Calculated properties

At the DD-r2SCAN level, a silicon atom occupying an aluminum lattice site in alpha-Al₂O₃ (R-3c, rhombohedral) (net spin 1 μB at charge 0 and 0 μB at charge -1, in a metastable form at charge -1) (remark: one charge is never the lowest (negative U); such values missed their lab check) shows a lattice relaxation energy in charge state 0, starting from the relaxed structure of charge state -1 of 2.00 eV, a Huang–Rhys factor in charge state 0, starting from the geometry of charge state -1 of 28, an effective phonon energy at charge 0, 0/-1 configuration coordinate of 67 meV, a lattice relaxation energy in charge state -1, starting from the relaxed structure of charge state 0 of 1.86 eV, a Huang–Rhys factor in charge state -1, starting from the geometry of charge state 0 of 27 and an effective phonon energy at charge -1, 0/-1 configuration coordinate of 64 meV.
At the HISS level, the sulfur-vacancy pair (S_O–Vac_O) in monoclinic Ga₂O₃ (on the O site with 3 Ga neighbours at a mean 1.91 Å and the O site with 4 Ga neighbours at a mean 2.01 Å, net spin 0 μB at charge +2 and 1 μB at charge +1, in a metastable form at charge +1) (remark: one charge is never the lowest (negative U); such values missed their lab check) shows a lattice relaxation energy in charge state +2, starting from the relaxed structure of charge state +1 of 1.30 eV, a Huang–Rhys factor in charge state +2, starting from the geometry of charge state +1 of 37, an effective phonon energy at charge +2, +2/+1 configuration coordinate of 30 meV and an effective phonon energy at charge +1, +2/+1 configuration coordinate of 26 meV.